We ran LDA (VWN) on a sheet of r-BN [R3m] (1 layer) and found that its CBM effective mass is 0.93 m_e. We ran r²SCAN on a P substitutional in alpha-germanium (doped with 3.12% phosphorus) and found that its computed maximum gap around the Fermi energy is 0.203 eV and its computed HOMO-LUMO gap is 0.000 eV. We ran PBE0@PBE on SnGe2SeTe2 [P3m1, No. 156] and found that its computed direct band gap is 1.029 eV. When TaWC2 [P4/mmm, No. 123] is calculated with PBEsol, the average DOS within approximately ±0.4 eV of the Fermi level is 0.391 states/eV per atom and the highest phonon frequency at q = 0 for the cell used in the calculation is 642.8 cm^-1. When a (100) slab of BaSrRuO4 [I4mm, No. 107] (d_slab = 3.9 Å) is calculated with PBEsol, the vacuum work function is 2.64 eV. We ran WC on a (11-20) slab of rhombohedral lanthanum oxide fluoride [R-3m, No. 166] (d_slab = 8.0 Å) and found that its EA is 0.37 eV. We ran CHGNet 0.3.0 (machine-learned potential) on a (001) slab of magnesium ditantalate [P42/mnm, No. 136] (d_slab = 9.2 Å) and found that its surface energy is 1.49 J/m^2. We ran PBEsol on the (110) surface of NbP [I41md] (8.3 Å film) (remark: doubtful: it includes the strain energy of another functional's geometry) and found that its surface energy is 2.49 J/m^2. We ran PBEsol on a (10-10) slab of Ti3CN2 [P-3m1, No. 164] (d_slab = 7.9 Å) and found that its vacuum work function is 3.96 eV. We ran SCAN on a (010) slab of ordered Si0.5Ge0.5 [Ama2, No. 40] (hydrogen-terminated film, 11.1 Å thick) and found that its EA is 3.62 eV. When Ga at the Si position in TiTaSi2 [P-6m2, No. 187] (sublattice concentration 1/18) is calculated with r²SCAN, the substitution energy E_sub is 0.17 eV. We ran revTPSS on a (11-20) slab of Sn3Se2Te [P-3m1, No. 164] (d_slab = 8.7 Å) (remark: doubtful: it includes the strain energy of another functional's geometry) and found that its surface energy is 0.27 J/m^2.